First-principles data

gas-phase dissociative electron attachment e⁻ + SnH(OMe)3 → Sn(OMe)3 + H⁻ by B2GP-PLYP-D3(BJ)//ωB97X-D3(BJ) (remark: not checked against measurements) -> minimum energy thermochemically required for the reaction at 0 K 2.39 eV
process RuH(CO)₂(g) + e⁻ → Ru(CO)₂(g) + H⁺(g) + 2e⁻ by CCSD(T)//ωB97X-D3(BJ) (remark: not checked against measurements) -> minimum energy thermochemically required for the reaction at 0 K 16.15 eV
formation of C3H5⁻ (allyl anion) and neutral Fe by DEA to gaseous Fe(allyl) by B2GP-PLYP-D3(BJ)//ωB97X-D3(BJ) (remark: not checked against measurements; a ground state's spin is unsure) -> minimum energy thermochemically required for the reaction at 0 K 0.65 eV
the gas-phase ion-pair formation e⁻ + SnOI → SnI⁺ + O⁻ + e⁻ by PBE0-D3(BJ)//ωB97X-D3(BJ) (remark: not checked against measurements) -> minimum energy thermochemically required for the reaction at 0 K 8.97 eV